Computed values

Crystal  Symmetry  Method  Reuss bulk modulus at room temperature from dispersion-corrected r2SCAN [GPa]
Bi₂MgNa₄  R3m, no. 160  r²SCAN+rVV10, Reuss's bound at 300 K  22
KCaBi  P4/nmm  r²SCAN+rVV10, Reuss's bound at 300 K  17.6